Simulation summary

- 4H-SiC (space group P63mc), Cl on C's site next to interstitial C, on the hexagonal site of C, net spin 0 μB at charge +1 and 1 μB at charge 0, in a metastable form at charge +1: HSE06 + one-dimensional multiphonon theory (remark: it has rearranged away from the named sites; from an extrapolated curve; such values missed their lab check badly, and real capture can be far faster) direct multiphonon capture cross-section at 300 K (electron capture at charge +1) 6e-14 cm², direct multiphonon capture cross-section at 150 K (electron capture at charge +1) 1e-13 cm², direct multiphonon capture cross-section at 450 K (electron capture at charge +1) 4.7e-14 cm², direct multiphonon capture coefficient at 300 K (electron capture at charge +1) 1.2e-06 cm³/s, activation energy of the capture cross-section near 300 K (electron capture at charge +1) -0.02 eV
- α-quartz silica (space group P3_221, #154), aluminum-on-silicon substitution neighboring a vacant oxygen site, total magnetic moment 0 μB for q = +1 and 1 μB for q = 0, metastable configuration at q = 0: r2SCAN + one-dimensional multiphonon theory with HSE06 coupling (remark: one charge is never the lowest (negative U); one vibration describes it poorly; from an extrapolated curve; near or past the s-wave limit, so it only shows fast capture; such values missed their lab check badly, and real capture can be far faster) direct multiphonon capture cross-section at 300 K (electron capture at charge +1) 8.2e-12 cm²
- β-gallium oxide, carbon-on-oxygen substitution neighboring a hydrogen interstitial, O site, CN = 3 (Ga), d_avg = 1.91 Å, M = 1 μB (q = 0), 0 μB (q = -1): DD-r2SCAN + one-dimensional multiphonon theory with HSE06 coupling (remark: one charge is never the lowest (negative U); the host also self-traps holes; from an extrapolated curve; other routes probably dominate; such values missed their lab check badly, and real capture can be far faster) direct multiphonon capture cross-section at 300 K (hole capture at charge -1) 1.7e-23 cm²
- β-silicon nitride, germanium-on-silicon substitution neighboring a phosphorus-on-silicon substitution, total magnetic moment 1 μB for q = -2 and 0 μB for q = -3: HISS + one-dimensional multiphonon theory with HSE06 coupling (remark: it has rearranged away from the named sites; one charge is never the lowest (negative U); the pair isn't bound at some charges; the repulsion is overstated; such values missed their lab check badly, and real capture can be far faster) direct multiphonon capture cross-section at 300 K (electron capture at charge -2) 1.3e-20 cm²